Computed values

zinc-blende BP [F-43m], interstitial Ti, charge +1, 3 unpaired electrons
functional: HSE06 hybrid DFT
radial distance R of the 4 nearest B atoms from Ti: 2.07 Å
radial force constant kr between Ti and each of its 4 nearest B neighbours: 10.0 eV/Å²
radial distance R of the 6 nearest P atoms from Ti: 2.39 Å
radial force constant kr between Ti and each of its 6 nearest P neighbours: 9.3 eV/Å²